DFT results

crystal	space group	case	method	volume [Å³/atom]
Ta2SiO7	C2	-	r2SCAN+rVV10	12.1
GaGeBi2	Pm	-	r2SCAN+rVV10	30.4
BiMo3	Pmma	-	r2SCAN+rVV10	20.0
Fe2NiLi2O5	C2/m	-	r2SCAN+U	9.1
C21N	P-1	spin-restricted	r2SCAN+rVV10	8.6
MgSr2P2	Cmc21	-	r2SCAN+rVV10	26.6
AgCu5P2	P4mm	-	r2SCAN+rVV10	13.5
AuPd2Ni2	P-3m1	-	r²SCAN	14.2
Ga3AgY4	P63/mmc	-	r²SCAN	25.5
PdGeO3	R-3	spin-restricted	r²SCAN	18.1
MoPdBa2Te4	P1	-	r²SCAN	34.7
Pt2Ir3P2	Cmcm	-	r2SCAN+rVV10	14.5
Co2O5P	P4122	-	r2SCAN+U	10.9
BeCu3O4	P42/mmc	-	PBE0	9.7
Ti6CuGa	Pm-3	-	r²SCAN	15.7
Te2S5	P3121	-	r2SCAN+rVV10	27.1
Ag2PdMo	P21/m	-	r²SCAN	16.4
Li2PtH6	Fm-3m	-	r²SCAN	8.3
BiPdCo2	P3	-	r2SCAN+rVV10	16.9
ScAuTe3	P1	-	r2SCAN+rVV10	28.0
Cr7Ge	R-3m	-	r²SCAN	13.0
Rh4V3LiSb3Te	P-43m	-	r²SCAN	18.5
Hf5B2	I4/mmm	-	r²SCAN	18.1
Fe3Co3Pt2	R-3m	-	r²SCAN	12.6